DFT-PBEsol predicts that Sr₂TiMoO₆ in Fm3̄m (keeping the Sr₂MnMoO₆ lattice) has a density of electronic states g(E) within roughly 0.2 eV on either side of the Fermi level of 0.288 states/eV per atom.

revTPSS gives NbNiAl2 in I-4m2 (+1% uniaxial strain along [100]) a density of electronic states g(E) within roughly 0.2 eV on either side of the Fermi level of 0.848 states/eV per atom, a mean Fermi velocity ⟨vF⟩ of 2.902 10⁵ m/s, a total energy per atom referenced to zero strain of 0.231 meV/atom and a uniaxial stress (tension positive) of 0.530 GPa.

DFT (LDA) predicts that Sn₄C₃Ge in P3m1 has a density of electronic states g(E) within roughly 0.2 eV on either side of the Fermi level of 0.260 states/eV per atom.

DFT-PBE gives A15 triniobium aluminide in Pm3̄n (uniaxial strain ε = -0.5% along [110]) (remark: doubtful: the cells may differ in a second way, such as a distortion that only some of them made, so their differences needn't come from the stated change) a density of electronic states g(E) within roughly 0.2 eV on either side of the Fermi level of 1.466 states/eV per atom, a total energy per atom referenced to zero strain of -1.780 meV/atom and a uniaxial stress (tension positive) of 0.817 GPa.

PBE+D3(BJ) gives CdGeAs4P2 in P-6m2 (at 3 GPa) a density of electronic states g(E) within roughly 0.2 eV on either side of the Fermi level of 0.314 states/eV per atom.

DFT (LDA) gives MnGeO₂ in C2/m a density of electronic states g(E) within roughly 0.2 eV on either side of the Fermi level of 0.230 states/eV per atom, a spin polarization P close to the Fermi level of -17.69 % and a largest atomic spin magnetic moment of 4.490 μ_B.

DFT (LDA) predicts that WNbSi2 in Pmc21 has a density of electronic states g(E) within roughly 0.2 eV on either side of the Fermi level of 0.690 states/eV per atom.

DFT-PBE gives NaCl-type yttrium antimonide a density of electronic states g(E) within roughly 0.2 eV on either side of the Fermi level of 0.143 states/eV per atom, a G_VRH of 35.66 GPa, a Young's modulus (Voigt–Reuss–Hill average) of 89.50 GPa, an elastic constant C11 of 147.1 GPa, an elastic constant C12 of 17.77 GPa and an elastic constant C44 of 23.40 GPa.